{"formula": "RbLiCd3O4", "sg": "Cm", "case": "(010) surface, 7.3 Å film", "xc": "r2SCAN", "remark": "doubtful: it includes the strain energy of another functional's geometry", "surface energy σ [J/m²]": 0.83}
{"formula": "(110) La₅As₄Bi surface", "sg": "I4/mmm", "case": "12.4 Å film", "xc": "r2SCAN", "E_vac − EF [eV]": 3.78}
{"formula": "Ga₄P₃As", "sg": "Pm", "case": "Si_P center (site 5 of 6), 1 in 12", "xc": "r2SCAN", "substitution energy [eV]": 1.92}
{"formula": "312 MAX phase Zr₃C₂Sn", "case": "Hf_Zr center (3-fold site), 1 in 18", "xc": "MS-PBEl", "remark": "doubtful: it includes the strain energy of another functional's geometry", "substitution energy [eV]": 0.07}